DFT results

Rb5LiO2Te [P4/mmm], substitutional nitrogen impurity at the oxygen site by r2SCAN+rVV10 with HSE06 band edges -> (+/0) thermodynamic transition level above the valence band edge 0.69 eV, (+/0) thermodynamic transition level below the conduction band edge 1.26 eV
Cu2CdSnTe4 [I-42m], copper-on-cadmium antisite defect by hybrid DFT (HSE06) -> (0/-) thermodynamic transition level above the valence band edge 0.04 eV, (0/-) thermodynamic transition level below the conduction band edge 0.67 eV
Ag2GaAlTe4 [I-4], silver-on-gallium antisite defect by r2SCAN+rVV10 with HSE06 band edges (remark: further charges may be stable) -> (-/2-) thermodynamic transition level above the valence band edge 0.86 eV, (-/2-) thermodynamic transition level below the conduction band edge 0.78 eV
In4Sn3O12 [P1], Cl on O's site, site 1a at 0.48 0.63 0.17 by hybrid DFT (HSE06) (remark: further charges may be stable) -> (+/0) thermodynamic transition level above the valence band edge 2.75 eV, (+/0) thermodynamic transition level below the conduction band edge 0.00 eV